r²SCAN+rVV10 gives Pd4S in P-421c a magnetic moment of 0.00 μB per atom.